| crystal | case | method | remark | result |
|---|---|---|---|---|
| the reaction Al(CH3)2ClF* + TiF3* → Ti(CH3)F3* + Al(CH3)ClF* on Al-terminated γ-TiAl(110) | - | harmonic transition-state theory on RPBE//rev-vdW-DF2 | the saddle is only one stage's, and another may be higher; the barrier may be too low, as DFT didn't follow the whole path; DFT didn't follow the whole path | log10(k$_{rev}$/s⁻¹) at 300 °C, per site at unit coverages 1.9 |
| Cu atom dissolved interstitially in amorphous HfO$_2$ | averaged over the lowest-energy site in each cell | r2SCAN+rVV10 on r2SCAN geometries | not checked against measurements; a learned potential made the glass | E(2+/+) - E$_{VBM}$ 1.48 eV |
| dissociation of an isolated TiCl$_4$ molecule into TiCl$_3$ and Cl⁻ upon capture of a free electron | - | r2SCAN-D4//ωB97X-D3(BJ) | not checked against measurements | thermodynamic threshold energy at 0 K 0.58 eV |
| the gas-phase dissociation AlF2Cl⁻ → AlFCl⁻ + F | - | ωB97M-V//ωB97X-D3(BJ) | not checked against measurements | fragmentation energy at 0 K 5.33 eV |